First-principles data

We ran TM on CdRh6Ir in P4/mmm (remark: doubtful: the average over energy may be far from the value at the Fermi level itself, and can even change the other way) and found that its DOS near EF (about ±0.2 eV) is 1.040 states/eV per atom.

When Ta2HfSe4 in C2/m (constrained to the TiTa2Se4 lattice) is calculated with BLYP, the DOS near EF (about ±0.2 eV) is 0.517 states/eV per atom.

We ran r2SCAN on GaLu4Cd3 in P4/mmm and found that its DOS near EF (about ±0.2 eV) is 0.582 states/eV per atom.

When Al4Pt2W2Nb in C222 (pressure: 4 GPa) is calculated with MS2 (remark: doubtful: the average over energy may be far from the value at the Fermi level itself, and can even change the other way), the DOS near EF (about ±0.2 eV) is 0.673 states/eV per atom.

When AgPt6Zr in P4/mmm (-1.2% isotropic strain within the (001) plane) is calculated with r2SCAN, the DOS near EF (about ±0.2 eV) is 0.795 states/eV per atom, the E(ε) − E(0) is 3.800 meV per atom and the mean in-plane stress σ∥ (positive = tensile) is -3.340 GPa.

When AlCrTi4N2 in P-6m2 is calculated with PBEsol+SOC, the DOS near EF (about ±0.2 eV) is 0.680 states/eV per atom, the largest on-site spin moment is 2.182 Bohr magnetons and the maximum absolute m_orb over all atomic sites is 0.016 Bohr magnetons.

When Hg2SnMg2S5 in R3m is calculated with PBEsol, the DOS near EF (about ±0.2 eV) is 0.146 states/eV per atom.

When NiZnAs in F-43m is calculated with AM05, the DOS near EF (about ±0.2 eV) is 0.419 states/eV per atom and the average electron speed at the Fermi level is 6.849 10⁵ m/s.

We ran HSE06 on CaAu5Ga2 in Immm (on the lattice of CaAu5Si2) and found that its DOS near EF (about ±0.2 eV) is 0.376 states/eV per atom.

We ran r2SCAN on Co4VTi3 in P4/mmm and found that its DOS near EF (about ±0.2 eV) is 0.571 states/eV per atom, its spin polarisation near the Fermi level is 66.26 % and its largest on-site spin moment is 1.407 Bohr magnetons.

We ran HSE06 on AlAgPtRu in F-43m and found that its DOS near EF (about ±0.2 eV) is 0.518 states/eV per atom, its spin polarisation near the Fermi level is -44.66 % and its largest on-site spin moment is 1.762 Bohr magnetons.

When PtCo4Mn3 in P-4m2 is calculated with r2SCAN (remark: doubtful), the DOS near EF (about ±0.2 eV) is 0.511 states/eV per atom, the spin polarisation near the Fermi level is -13.59 % and the largest on-site spin moment is 3.485 Bohr magnetons.

We ran HSE06 on GaAu2RhSc4 in R-3m and found that its DOS near EF (about ±0.2 eV) is 0.488 states/eV per atom, its G_VRH is 41.90 GPa, its Hill-averaged Young's modulus is 111.7 GPa, its C11 is 170.8 GPa, its C12 is 91.51 GPa and its C13 is 70.31 GPa.

When PdNb in P4/nmm is calculated with r2SCAN, the DOS near EF (about ±0.2 eV) is 0.751 states/eV per atom, the average electron speed at the Fermi level is 3.777 10⁵ m/s, the C11 is 221.5 GPa, the C12 is 232.8 GPa, the C13 is 148.8 GPa and the C33 is 278.3 GPa.

We ran PBEsol on PbIr3B in R-3m and found that its DOS near EF (about ±0.2 eV) is 0.343 states/eV per atom.

When Nb3Mo2Cu in P4/mmm is calculated with PBEsol, the DOS near EF (about ±0.2 eV) is 0.836 states/eV per atom, the G_VRH is 67.02 GPa, the Hill-averaged Young's modulus is 181.7 GPa, the C11 is 340.6 GPa, the C12 is 165.6 GPa and the C13 is 142.2 GPa.